First-principles data

Q: What does r2SCAN+rVV10 give for a freestanding (001)-oriented rutile TiO2 (P42/mnm) film 16 cation layers thick (pristine surface) (remark: not checked against measurements)?
A: The in-plane surface stress τ in the direction of the 4.58 Å cell vector (positive in tension) is 1.03 N/m, the tension-positive surface stress at right angles to the cell's 4.58 Å side is 1.03 N/m and the absolute in-plane shear surface stress parallel to the 4.58 Å cell edge is 0.01 N/m.